Simulation summary

WIr8 (I4/mmm), (001) facet, film 5.8 angstroms in thickness by HSE06 => work function 5.30 eV
Au2Ag6Sb, thin film exposing the (010) face, about 13 Å thick, orientation given in the ordered crystal's axes, with cadmium in place of the outermost silver by r²SCAN => work function 4.06 eV
Y2PdAs2 (P6_3mc), (10-10) facet, film 11.0 angstroms in thickness by r²SCAN+D3(BJ) => work function 3.54 eV
Co2Pd2Ni3 (Imm2), (110) facet, film 10.4 angstroms in thickness by PBEsol => work function 5.13 eV
Mg3Y3CuZn2 (P-62m), (10-10) facet, film 19.2 angstroms in thickness by HSE06 => work function 3.05 eV
TaNi4Ga (C2/m), (010) facet, film 11.7 angstroms in thickness by HSEsol => work function 4.73 eV
BaRu2As2, thin film exposing the (101) face, about 8 Å thick, orientation given in the ordered crystal's axes, with phosphorus in place of the outermost arsenic by LDA => work function 4.30 eV
Hf3Zr2S4Se6, Sb substituting for Hf (next to 6 Se) in a sheet, 1 in 6 by HSE06 (remark: doubtful) => work function 6.09 eV
Y5CuIn4 (P4/mmm), (110) facet, film 7.4 angstroms in thickness by HSE06 => work function 3.63 eV
V2Al3 (P4/m), (110) surface, 8.5 Å film by PBEsol => work function 4.10 eV
Ti4MoIr5 (P4/mmm), (110) facet, film 8.1 angstroms in thickness by PBEsol => work function 4.44 eV
Cr (Im-3m), (311) facet, film 11.5 angstroms in thickness by LDA => work function 4.35 eV; vs experiment: Cr (bcc, Im-3m): work function = 4.58 eV (photoelectric)
CoAuCuSn3 (P-3m1), (10-10) facet, film 3.5 angstroms in thickness by PBEsol => work function 4.46 eV
ZrTe2 (C2/m), (100) facet, film 9.5 angstroms in thickness by PBEsol => work function 4.57 eV
HfTa3WC5 (I4mm), (110) surface, 4.5 Å film by HSE12s => work function 3.29 eV
Ti4Co5Ag (P4/mmm), (110) facet, film 6.3 angstroms in thickness by r²SCAN+rVV10 => work function 4.49 eV
Ir5InGa4 (P4/mmm), (101) facet, film 11.8 angstroms in thickness by BEEF-vdW => work function 4.50 eV
Ru2PtNiAl4 (P4/mmm), (110) facet, film 10.6 angstroms in thickness by HSE06 => work function 4.92 eV
Mg2AuSn (P4/mmm), (110) surface, 11.5 Å film by HSE03+SOC => work function 4.03 eV
Ca8PN4 (F-43m), (001) facet, film 5.2 angstroms in thickness by PBEsol (remark: doubtful) => work function 2.32 eV
BaMgAuGa2 (Imm2), (100) facet, film 11.1 angstroms in thickness by r²SCAN => work function 3.49 eV
V3GaC (Cmcm), (110) facet, film 8.5 angstroms in thickness by PBEsol => work function 3.73 eV
Ta2Ru (I4/mmm), (001) facet, film 9.7 angstroms in thickness by r²SCAN+SOC => work function 4.26 eV
PdNiGe2 (P2_1/m), (010) facet, film 7.0 angstroms in thickness by PBEsol => work function 4.59 eV